Computed values

| compound | symmetry | case | experiment | functional | remark | result |
|---|---|---|---|---|---|---|
| rock-salt BaO | Fm-3m | Zr substituting for Ba, 1 in 16 | - | LDA | - | maximum local spin moment 0.001 μB |
| Zr12C6AsP2Se3 | P-62m | - | - | LDA | doubtful: it includes the strain energy of another functional's geometry | formation energy -1.2 eV atom⁻¹ |
| Mg2SiO4 | Fddd | - | Mg2SiO4 (forsterite, Pnma): formation enthalpy = -2170.4 kJ/mol (298.15 K) | AM05 | doubtful: it includes the strain energy of another functional's geometry | formation energy -2.7 eV atom⁻¹ |
| AgBaAsTe3 | P21/m | - | - | HSE06 | - | calculated largest spacing between adjacent energy levels near the Fermi level 0.550 eV; calculated energy of the lowest unoccupied state relative to the highest occupied state 0.550 eV |
| HfV2WO10 | P4 | neutral O vacancy (next to 1 V), 28-atom cell | - | PBEsol+SOC | - | M_tot per cell 1.99 μB; maximum local spin moment 0.754 μB; maximum absolute local orbital moment 0.062 μB |
| rubidium tetracyanoborate | I41/a | neutral Rb vacancy, 40-atom simulation cell, with respect to the elemental phases | - | HSE06 | doubtful: it includes the strain energy of another functional's geometry | formation energy E_f 8.1 eV |
| PdCo2Si2 | P4/mbm | - | - | WC | - | mean density of states in a window of roughly ±0.2 eV centred on EF 0.545 states/eV per atom |
| Al3Ni2CoRu2 | R3m | (11-20)-oriented surface, film thickness 6.1 Å | - | r²SCAN | - | calculated bandgap energy 0.0 eV |
| Ti2CaSrN4 | P4mm | neutral Ti vacancy (site 1 of 2), 32-atom simulation cell, with respect to the elemental phases | - | SevenNet-l3i5 (machine-learned potential) | - | formation energy E_f 9.8 eV |
| Rb2K2OBr2 | I4/mmm | (001) surface, 8.6 Å film | - | HSE06 | - | E_vac − E_CBM 1.1 eV |
| CdFr2Te2 | Ibam | In on the Cd site, site fraction 1/6 | - | r²SCAN | - | substitution energy 0.9 eV |
| BaIrGeO6 | P312 | (11-20) surface, 7.7 Å film | - | PBEsol | not the ground state | net magnetic moment μ 0.2 μB per atom |
| Fr2PdSe2 | Immm | neutral Pd interstitial, 40-atom cell | - | HSE06 | - | calculated largest spacing between adjacent energy levels near the Fermi level 1.569 eV; calculated energy of the lowest unoccupied state relative to the highest occupied state 1.569 eV |
| Ti2CO | - | film with its surfaces parallel to the (110) planes, approx. thickness 8 Å, Mn instead of the outermost Ti | - | HSE06 | - | calculated bandgap energy 0.0 eV |
| Ag2NaCl3 | I4/mmm | (110)-oriented surface, film thickness 11.0 Å | - | r2SCAN+rVV10 | - | specific surface energy 0.3 J m-2 |
| SnGeTe | P21/m | - | - | rVV10 | - | avg. distance from Ge to its 4 NNs 2.734 Å |